Within harmonic transition-state theory on optB88-vdW//rev-vdW-DF2, splitting of SiIOCH(CH$_3$)$_2$* into CH$_3$CH(CH$_3$)O* + SiI* on the mixed silicon/titanium-terminated Ti$_5$Si$_3$(0001) surface (remark: the same calculation in rev-vdW-DF2 missed its lab check on barriers; the program warned about an electronic state; the barrier may be too low, as DFT didn't follow the whole path) is found to have a 200 °C forward rate constant, log10(k/s⁻¹) of 7.5, a 300 °C forward rate constant, log10(k/s⁻¹) of 8.5, a 400 °C forward rate constant, log10(k/s⁻¹) of 9.2 and a common logarithm of the rate constant of the back reaction in s⁻¹ per site, at 300 °C and unit coverages of 2.1. Within rev-vdW-DF2, the band of the rock of CH3 bonded to C (mixed with the skeletal bend at N bonded to two C and Hf; the 7th highest in wavenumber of 7 such; one mode per cell) at the reacting site after the step O-H* + Hf(NEt2)4 → O-Hf(NEt2)3* + HNEt2 on α-cristobalite SiO2(101) with 4.9 single silanols per nm² (1.6 nm² cell) (remark: not checked against measurements; the product may have lower forms; less sure, as it couples to atoms that were held) is found to have an integrated IR absorption intensity per cell, polarised along the surface normal of 0.1 km/mol. Within HSE06, F on O's site in cubic Y2O3 in Ia-3 (net spin 0 μB at charge +1 and 1 μB at charge 0) is found to have a transition level ε(+/0) measured from the VBM of 5.08 eV and a donor ionization energy (+/0) of 0.58 eV. Within ωB97M-V/SMD//B3LYP-D4, the aqueous cleavage of the Si-O bond of Si(OSiH3)2(O⁻)-OSiH3 (a cluster model of SiO2 in an alkali) by OH⁻ (3 further explicit waters, etchant at 1 mol/L, associative path) (remark: this method missed its lab check; continuum solvation is poor at so high a charge) is found to have a free energy of activation ΔG$_{act}$ (25 °C, max. rise from reactants or any prior minimum) of 77.3 kJ mol⁻¹, a base-10 logarithm of the per-bond Eyring rate in s⁻¹ at 25 °C and an etchant concentration of 1 mol L⁻¹ of -0.7 and a log10 of the dilute-limit bimolecular TST rate constant per bond in M⁻¹ s⁻¹ at 25 °C of -0.7. An ordered monolayer of the thiol C10H5F17S (R-SH → RS* + H*, R = 1H,1H,2H,2H-perfluorodecyl, H* on a surface anion) on bare (1$\bar{1}$02)-oriented α-Al$_2$O$_3$ substrate (packing density 2.74 molecules/nm², 2 per supercell) was studied in rev-vdW-DF2 (remark: this kind of calculation missed its lab check; such changes were mostly too negative), where its ΔΦ (vacuum level shift, no band bending) equals 0.53 eV. Within r2SCAN, an O atom (bonded to 2 In and 1 Ga; 2.76 Å from the defect) at an O vacancy (charge +2; the missing O was bonded to 1 In, 2 Ga and 1 Zn; nearest metals In at 2.3 Å, Zn at 2.4 Å, Ga at 2.6 Å, Ga at 2.7 Å and Ga at 3.1 Å) in In-Ga-Zn oxide (amorphous, 3:2:1 metal atomic ratio) (remark: not checked against measurements; a learned potential made the glass; without the cell's charged background, about 0.2 eV higher per unit of positive charge; with the core hole its sign may differ) is found to have an initial-state chemical shift of the O 1s binding energy from its mean in the defect-free film of -0.04 eV and an initial-state contribution to the O 1s binding energy shift, referenced to the same atom with no defect present of 0.17 eV. Within r2SCAN, an O atom (bonded to 3 In; 3.30 Å from the defect) at an O vacancy with one H 3.3 Å away (charge -1; as H on metal; the missing O was bonded to 3 In; the metals nearest to the vacant site are In at 1.4 Å, In at 1.9 Å, In at 2.3 Å, In at 3.1 Å and In at 3.8 Å) in non-crystalline In$_2$O$_3$ (remark: such values missed their lab check; a learned potential made the glass; metals trap two of the electrons, and in HSE06 such forms are almost never as stable as charge +1) is found to have a ¹⁷O QCC (C_Q) of 4.84 MHz and a quadrupolar asymmetry parameter η$_Q$ of 0.58. Within LC-ωPBE-D3(BJ)/SMD//B3LYP-D4, the Si-O bond-breaking step in wet etching of low-k SiCOH (modeled by the Si(CH$_3$)(OH)$_2$-OSiH$_3$ cluster) by aqueous OH⁻ (etchant 1 mol dm⁻³, 1 additional explicit solvent water, associative mechanism) (remark: this method missed its lab check; the change with temperature is unreliable; with so few waters the barrier may be far off) is found to have a base-10 logarithm of the per-bond Eyring rate in s⁻¹ at 80 °C and an etchant concentration of 1 mol L⁻¹ of 4.5.